First-principles data

alpha-magnesium antimonide (temperature: 900, bands: hse06, carriers: holes, doping: 19) was studied in AMSET without the carriers' screening of phonons (r²SCAN's bands fitted to HSE06's, with spin-orbit coupling), where its AMSET thermopower at 900 K for 10¹⁹ cm⁻³ hole doping equals 213 μV/K, its p-type PF_max (AMSET, 900 K) equals 8.1 μW/(cm K²), its AMSET best-axis power factor S²σ at optimal hole doping at 900 K equals 11.0 μW/(cm K²), its ratio of the maximum p-type power factor along the best axis to the worst-axis power factor at the same carrier concentration (AMSET, 900 K) equals 2.4 and its dimensionless figure of merit at 900 K, optimized over hole concentration, for an assumed phonon thermal conductivity equals 0.44.

Within Meep, on r²SCAN, orthorhombic Ti6MoCo5 (space group Immm, No. 71) is found to have a dense-line contrast of the mask of 91.9 % and a best focus (BF) difference between two pitches on the photomask of 14.5 nm.

trigonal Sc6Sn2O (space group P-3m1, No. 164) was studied in r²SCAN, where its cell volume per atom equals 20 Å³ per atom.

Within r²SCAN, monoclinic Tb3CuGa3 (space group C2/m, No. 12) is found to have a plasma energy ħω_p (r2SCAN) of 2.28 eV, a r2SCAN resistivity of a square wire of width 8 nm at 300 K of 72.8 micro-ohm cm, a phonon-limited electrical resistivity at 77 K from the Ziman formula of 17.07 micro-ohm cm, a Drude momentum relaxation time at T = 300 K calculated with r²SCAN of 10.8 fs, a temperature coefficient of the phonon-limited resistivity at 300 K in r2SCAN of 0.348 % per K and a resistivity anisotropy ρ_max/ρ_min (r2SCAN) of 2.76.

rhombohedral Y2(CN2)3 (yttrium carbodiimide) (space group R-3c, No. 167) was studied in Boltzmann equation in r²SCAN, where its fraction of the phonon thermal conductivity carried by interband tunneling at 300 K (r2SCAN BTE) equals 11.56 %, its ratio of κL in the most conductive direction to that in the least conductive at 300 K (Boltzmann transport, r²SCAN) equals 1.59, its lowest directional κL at 300 K (r2SCAN, phonon BTE) equals 2.46 W/m-K, its average phonon linewidth-to-frequency ratio at 300 K from the Boltzmann transport equation with r2SCAN equals 3.28 % and its orientationally averaged κ_lat at 300 K from r2SCAN equals 2.95 W/m-K.

Within r²SCAN, tetragonal Na2CdSiO4 (space group I-42m, No. 121) is found to have a hydrostatic piezoelectric charge coefficient of 0.0 pC/N, a largest shear component of the piezoelectric tensor dij of 20.2 pC/N and a max. thickness-shear k² of 18.3 %.

Within r²SCAN, beta1-trinickel silicide is found to have a λ⟨ω²⟩ of 77.6 meV² and a r2SCAN logarithmically averaged phonon energy ħω_log, with the spin-orbit coupling correction if any of 18.9 meV.

Within HSE, tetragonal Cu2BeGeTe4 (space group I-4, No. 82) is found to have a theoretical energy gap of 0.7 eV.